Calculated properties

Calculations on CoCu5Pd3 (Imm2) with DFT-PBEsol yield a longest Pd–neighbour distance in the first coordination sphere of 2.689 Å. With DFT-PBEsol, we obtain for CrPd2 (P21/m) (-2.4% biaxial strain in the (001) plane) a longest Pd–neighbour distance in the first coordination sphere of 2.771 Å and an out-of-plane strain ε_⊥ for the (001) orientation of 2.830 %. With DFT-r2SCAN, we obtain for PdAu2 (C2/m) (-2.4% uniaxial strain along [010]) a longest Pd–neighbour distance in the first coordination sphere of 2.932 Å and a mean strain normal to the load axis of 1.084 %. Calculations on orthorhombic PdGe (-2.4% biaxial strain in the (001) plane) with DFT-r2SCAN yield a longest Pd–neighbour distance in the first coordination sphere of 3.008 Å and an out-of-plane strain ε_⊥ for the (001) orientation of 2.750 %. With DFT-r2SCAN, we obtain for Pt2Pd5 (C2/m) (+1% biaxial strain in the (001) plane) a longest Pd–neighbour distance in the first coordination sphere of 2.811 Å and an out-of-plane strain ε_⊥ for the (001) orientation of -1.363 %. Calculations on CaCu3PdZn2 (Fmm2) (+0.8% biaxial strain in the (001) plane) with DFT-r2SCAN yield a longest Pd–neighbour distance in the first coordination sphere of 3.051 Å and an out-of-plane strain ε_⊥ for the (001) orientation of -0.778 %. Calculations on PdNi2B (Cmcm) (+0.5% biaxial strain in the (001) plane) with DFT-r2SCAN yield a longest Pd–neighbour distance in the first coordination sphere of 2.677 Å and an out-of-plane strain ε_⊥ for the (001) orientation of -0.752 %. Calculations on PdPt4 (C2/m) (at 4 GPa) with DFT-r2SCAN yield a longest Pd–neighbour distance in the first coordination sphere of 2.780 Å and a dilatation ΔV/V of -1.500 %. With r2SCAN+rVV10, we obtain for HfPd2Se6 (C2/m) (+2% biaxial strain in the (010) plane) a longest Pd–neighbour distance in the first coordination sphere of 2.579 Å and an out-of-plane strain ε_⊥ for the (010) orientation of -0.628 %.